Heusler TaCo2Al, substitutional As on the Co site, 1-in-16 replacement by HSE06 -> substitution energy 1.84 eV
famatinite Cu3SbS4, substitutional Ga on the Sb site, 1-in-4 replacement by r2SCAN+D3(BJ)-ATM+SOC -> density of states within about 0.4 eV of the Fermi level 0.372 states/eV per atom
NdNi2Sb2(100) slab (No. 129), 4.4 Å thick film by PBEsol+SOC -> work function 4.19 eV
PdPtS4 (No. 43) by LDA -> density of states within about 0.4 eV of the Fermi level 0.514 states/eV per atom
Hf5MnRh4 (P4/mmm), (110) surface, 9.0 Å film by HSE06 (remark: doubtful) -> density of states within about 0.2 eV of the Fermi level 0.375 states/eV per atom
HfRh2Al5 (I4/mmm), neutral Al interstitial, 40-atom cell, from the pure elements by HSE06 (remark: doubtful: it includes the strain energy of another functional's geometry) -> formation energy 1.58 eV
cubic magnesium silicide(311) slab, 11.4 Å thick film by HSE06 -> electron affinity 3.42 eV
KNa2Au3AsP (No. 160) by PBEsol -> transverse speed of sound in a polycrystal 1.474 km/s, elastic Debye temperature 172.6 K
YPt5Pd2 (Pbam) by r2SCAN-L -> density of states within about 0.4 eV of the Fermi level 1.049 states/eV per atom
HfZr3CN3 (No. 99), neutral C vacancy defect, vs. pure elements, 32 atoms/cell by r2SCAN -> formation energy 1.85 eV
Zr3TiVAg (No. 139) by PBEsol (remark: doubtful) -> density of states within about 0.4 eV of the Fermi level 1.258 states/eV per atom, spin polarisation near the Fermi level -5.48 %, largest spin moment on one atom 1.171 μB
HfPdSi (No. 157) by LDA -> density of states within about 0.4 eV of the Fermi level 0.441 states/eV per atom
Ba2Ag2Se3 (No. 2), substitutional Cd on the Ag site (site 2 of 2), 1-in-8 replacement by MACE-MPA-0 (machine-learned potential) -> substitution energy -0.01 eV
Mn2Rh4AlSi (P4/mmm) by PBEsol -> density of states within about 0.4 eV of the Fermi level 0.361 states/eV per atom, spin polarisation near the Fermi level 49.65 %, largest spin moment on one atom 3.584 μB, magnetocrystalline anisotropy (positive for an easy axis) 0.008 meV/atom, magnetocrystalline anisotropy per volume (positive for an easy axis) 0.102 MJ/m³, orbital moment of the most magnetic element 0.021 μB
Co3Al4 (No. 166) by HSE06 -> calculated band gap 0.00 eV
CdZn3Sn2O8 (No. 166), neutral O vacancy defect (next to 1 Sn and 3 Zn), 28-atom supercell by r2SCAN -> mean outward shift of the defect site's first shell of neighbours 0.070 Å, largest shift of a host atom 0.179 Å